DFT results

DFT-PBEsol predicts that Hf4In2BN(10-10) [P-3m1, No. 164] (5.8-Å-thick slab) has a surface energy σ of 2.20 J/m2.